orthorhombic ordered Sn0.25Ge0.75 [Cmcm], neutral missing Sn atom, 32 atoms per supercell by r²SCAN -> average outward displacement of the defect's nearest neighbors -0.134 Å, maximum host-atom displacement 0.506 Å
orthorhombic PdK2F3Cl [Amm2], neutral missing Cl atom, 28 atoms per supercell by r²SCAN -> average outward displacement of the defect's nearest neighbors -0.020 Å, maximum host-atom displacement 0.291 Å
orthorhombic In7P3As3Sb [Imm2], neutral Sb-on-P antisite (site 2 of 3), 28 atoms per supercell by r²SCAN -> average outward displacement of the defect's nearest neighbors 0.179 Å, maximum host-atom displacement 0.185 Å
cubic ordered Sr0.5Ca0.5Ga2 [F-43m], neutral Sr-on-Ca antisite, 48 atoms per supercell by r²SCAN -> average outward displacement of the defect's nearest neighbors 0.029 Å, maximum host-atom displacement 0.037 Å
trigonal Hf2TiC2N [P3m1], neutral missing C atom (next to 3 Hf and 3 Ti), 24 atoms per supercell by r²SCAN -> average outward displacement of the defect's nearest neighbors 0.090 Å, maximum host-atom displacement 0.130 Å
monoclinic SrYAgSe3 (strontium yttrium silver selenide) [P2_1/m], neutral Ag-on-Sr antisite, 24 atoms per supercell by r²SCAN -> average outward displacement of the defect's nearest neighbors -0.017 Å, maximum host-atom displacement 0.301 Å
orthorhombic Si15C [Cmm2], neutral missing Si atom (site 5 of 7), 32 atoms per supercell by r²SCAN (remark: doubtful: a label or description may not fit the structure that was computed) -> average outward displacement of the defect's nearest neighbors -0.529 Å, maximum host-atom displacement 1.898 Å
orthorhombic AlGa2P2As [Pmm2], neutral missing Ga atom (site 4 of 4), 24 atoms per supercell by PBEsol -> average outward displacement of the defect's nearest neighbors -0.111 Å, maximum host-atom displacement 0.155 Å